Computed values

## Bi4 Cl4 S3 Se1 (Pm, #6)
vdW-DF-C09 results
remark: doubtful: the cell and its end members may not have kept one structure
enthalpy of mixing ΔH_mix from the Pnma end members BiSCl and BiSeCl: 5.127 meV atom⁻¹

## Bi4Se3SCl4 (Pm)
r2SCAN+D4 results
remark: doubtful: the cell and its end members may not have kept one structure
enthalpy of mixing ΔH_mix from the Pnma end members BiSCl and BiSeCl: 2.823 meV atom⁻¹